compound  symmetry  case  theory  remark  surface energy [J/m²]
Cu1 Ir1 Mg3  Cmcm  (110) surface plane, slab thickness = 8.6 Å  HSE06  doubtful: it includes the strain energy of another functional's geometry  1.18
Hf1 Mg2 O4  C2/m  (100) surface plane, slab thickness = 10.6 Å  PBEsol  -  0.75
Hf₂AlN MAX phase  -  (112̄0) surface plane, slab thickness = 7.9 Å  PET-OMat-S (machine-learned potential)  -  1.92
Al4 As4 Ga1 P1  Cm  (010) surface plane, slab thickness = 4.0 Å  GAM  -  0.48